Calculated properties

Task: estimate the r²SCAN result for Zr5Al4 in P6_3/mcm, no. 193.
Answer: ρ_calc 5.24 g/cc, decomposition energy ΔE_d (compound minus competing phases) 64 meV per atom, cohesive energy 5.21 eV per atom and Fermi-level density of states 0.68 per eV per atom

Task: estimate the r²SCAN result for Fe5Rh2Pd3 in C2/m, no. 12.
Answer: V/N 13.6 Å^3/atom